With PBE+U, we obtain for Na6FeB4O10 (P-1) a magnetic moment per atom of 0.19 μB per atom.
In experiments on Fe (Im-3m), the saturation moment per atom is 2.22 μB (bulk). Calculations on alpha-Fe with PBE yield a magnetic moment per atom of 2.16 μB per atom.